formula & symmetry & case & theory & remark & result \\
\hline
zinc-blende Ge$_{0.5}$Si$_{0.5}$ & - & - & r2SCAN meta-GGA & - & largest electro-optic tensor element r$_{ij}$ 0.10 pm/V; (n³r)_max 4.65 pm/V; max. EO figure of merit n³r/ε$_{r}$ (ε$_{r}$ parallel to the field) 0.36 pm/V \\
YBO$_{2}$Te & Cmc2$_{1}$ & evaluated at temperature T = 300 K & r2SCAN meta-GGA & - & lattice component of thermal conductivity (κ$_{l}$) 6.6 W/(m·K); lattice contribution to thermal conductivity in the isotopically pure limit 6.7 W/(m·K); lattice thermal conductivity including grain-boundary scattering (100 nm grains) 4.8 W/(m·K); lattice thermal diffusivity α$_{L}$ 4.8 mm²/s; anharmonic phonon line width in % of frequency (heat-capacity-weighted average) 1.5 \\
As$_{8}$Te$_{3}$ & R-3m & - & r2SCAN+rVV10 & - & ħω of the lowest plasmon 18.45 eV; hyperbolic window width 0.00 eV \\
Rb$_{6}$Cl$_{5}$ & C2/m & - & r2SCAN+rVV10 & - & electron DOS effective mass 2.0 m_e; effective density of states in the conduction band at 300 K 7.2e+19 cm^-3; energy distance to the next-lowest conduction band with the same spin orientation 0.90 eV; m$_{h}$* 2.9 m_e; hole DOS mass m$_{dh}$ 2.8 m_e; effective density of states in the valence band at 300 K 1.1e+20 cm^-3 \\
YNi4Au3O12 & Im-3 & - & r2SCAN+U & - & η$_{Q}$(Au) 0.26; magnitude of e²qQ/h at the Au site 159 MHz; maximum gold nuclear quadrupole resonance (NQR) frequency 80.6 MHz \\
YAuGe & P-62m & - & r2SCAN meta-GGA & - & gold electric field gradient (V$_{zz}$) -9.57 ×10²¹ V/m²; η$_{Q}$(Au) 0.56; magnitude of e²qQ/h at the Au site 127 MHz; maximum gold nuclear quadrupole resonance (NQR) frequency 66.5 MHz \\
Ba$_{3}$Cu$_{2}$Fe$_{2}$O$_{5}$Se$_{2}$ & I4/mmm & - & r2SCAN + spin-orbit coupling & - & magnetocrystalline anisotropy constant -0.26 MJ/m³; magnetic anisotropy ΔE -0.19 meV per magnetic atom \\
ordered Sn$_{0.5}$Ge$_{0.5}$O$_{2}$ & Cmmm & Sb$_\text{Ge}$ center, in the growth limit that most favours this defect & r2SCAN with HSE06 band edges & further charges may be stable & defect formation energy ΔH$_{D}$,q (q = 0, E$_{F}$ = E$_{V}$) 0.23 eV \\
Ba$_{2}$Ir$_{2}$Sn & C2/c & - & r2SCAN meta-GGA & - & magnitude of e²qQ/h at the Ir site 189 MHz; maximum iridium nuclear quadrupole resonance (NQR) frequency 97.7 MHz \\
C$_{16}$H$_{8}$Cl$_{2}$Cu$_{2}$N$_{4}$O$_{2}$ & P-1 & mobile holes (h⁺) & r2SCAN + spin-orbit coupling & The undoped crystal's own electrons and holes change the coefficient by 10 μV/K or more up to 10¹⁹ per cm³ at 300 K, up to 10²⁰ at 600 K and up to 10²¹ at 900 K, and the second set's often at heavier doping and lower temperature too. Those values hang on the gap, and on giving electrons and holes the same relaxation time. r2SCAN usually makes a gap too narrow. HSE06 gives these bands a gap of 0.80 eV; The holes are so heavy that they may hop rather than move in bands, which the calculation assumes & S at carrier concentration 1e+18 cm⁻³ and T = 300 K 17 uV/K \\
PtAuIn4 & P4/mmm & 197Au Mössbauer spectrum & r2SCAN meta-GGA & - & gold quadrupole splitting Δ -0.14 mm/s; gold electric field gradient (V$_{zz}$) -1.29 ×10²¹ V/m²; η$_{Q}$(Au) 0.00 \\
Sc$_{3}$Co$_{7}$Ga$_{2}$ & R-3m & - & r2SCAN + spin-orbit coupling & - & magnetocrystalline anisotropy constant -0.11 MJ/m³; magnetic anisotropy ΔE -0.017 meV per magnetic atom \\
CuNbO3 & P21/c & Ho on Cu's site, in the growth that favours it most & r2SCAN with HSE06 band edges & further charges may be stable & defect formation energy ΔH$_{D}$,q (q = +2, E$_{F}$ = E$_{V}$) -0.62 eV; defect formation energy ΔH$_{D}$,q (q = +1, E$_{F}$ = E$_{V}$) 1.16 eV \\
BaHfS3 & Pnma & - & HSE06 + spin-orbit coupling & - & intrinsic electrical conductivity divided by the relaxation time at 900 K 5.5e-05 ×10¹⁸ per Ω m s \\
Li$_{3}$PaPu$_{2}$S$_{6}$ & C2/m & - & HSE06 hybrid DFT & - & calculated E$_{gap}$ 0.27 eV \\
Ba$_{3}$Sn$_{2}$ & P4$_{3}$2$_{1}$2 & - & HSE06 + spin-orbit coupling & - & ratio of a-axis electrical conductivity to relaxation time at 300 K without doping 5.1e-06 ×10¹⁸ per Ω m s; c-axis electrical conductivity per relaxation time σ/τ of the undoped material at 300 K 4.3e-06 ×10¹⁸ per Ω m s; c-axis electrical conductivity per relaxation time σ/τ of the undoped material at 600 K 0.0096 ×10¹⁸ per Ω m s; c-axis electrical conductivity per relaxation time σ/τ of the undoped material at 900 K 0.13 ×10¹⁸ per Ω m s \\
In$_{5}$Ga$_{7}$ & P1 & - & r2SCAN meta-GGA & - & second-order elastic constant C$_{34}$ 0.9 GPa; second-order elastic constant C$_{36}$ 2.3 GPa \\
Ba3EuBr4F4 & P4mm & - & r2SCAN + spin-orbit coupling & - & magnetocrystalline anisotropy constant -0.041 MJ/m³; magnetic anisotropy ΔE -0.074 meV per magnetic atom \\
Ba$_{5}$Nb$_{2}$O$_{10}$ & Cmc2$_{1}$ & n-type carriers & r2SCAN + spin-orbit coupling & - & S at carrier concentration 1e+18 cm⁻³ and T = 900 K -675 uV/K; S at carrier concentration 1e+19 cm⁻³ and T = 900 K -477 uV/K; S at carrier concentration 1e+20 cm⁻³ and T = 900 K -282 uV/K; S at carrier concentration 1e+21 cm⁻³ and T = 900 K -104 uV/K \\
monoclinic HfO2 & P21/c & Nb on Hf's site next to interstitial O & r2SCAN meta-GGA & Nb_Hf–O_i(+1) is lower with its parts further apart & transition level ε(2+/+) measured from the VBM 0.23 eV; transition level ε(+/-) measured from the VBM 1.26 eV \\
C$_{10}$H$_{24}$Br$_{3}$HgN & P-1 & - & r2SCAN+rVV10 & - & magnitude of e²qQ/h at the Hg site 185 MHz; maximum mercury nuclear quadrupole resonance (NQR) frequency 106 MHz \\
TaVSe$_{3}$ & C2/m & - & r2SCAN + spin-orbit coupling & - & magnetocrystalline anisotropy constant 0.66 MJ/m³ \\
Ba$_{8}$Bi$_{4}$OF$_{2}$ & I4/mmm & mobile holes (h⁺) & r2SCAN + spin-orbit coupling & The undoped crystal's own electrons and holes change the coefficient by 10 μV/K or more up to 10¹⁹ per cm³ at 300 K, up to 10¹⁹ at 600 K and up to 10²⁰ at 900 K, and the second set's often at heavier doping and lower temperature too. Those values hang on the gap, and on giving electrons and holes the same relaxation time. r2SCAN usually makes a gap too narrow. HSE06 gives these bands a gap of 0.38 eV & highest power factor normalised by the relaxation time at 300 K 3.0 ×10¹⁰ W/(m K² s); highest power factor normalised by the relaxation time at 600 K 6.0 ×10¹⁰ W/(m K² s); highest power factor normalised by the relaxation time at 900 K 7.8 ×10¹⁰ W/(m K² s) \\
H$_5$K$_2$Mn & P4/mmm, #123 & - & r2SCAN + spin-orbit coupling & - & orbital moment μ$_{L}$ of Mn for spins parallel to the c axis -0.006 μ_B; manganese orbital moment m$_{orb}$ for S ∥ a 0.008 μ_B \\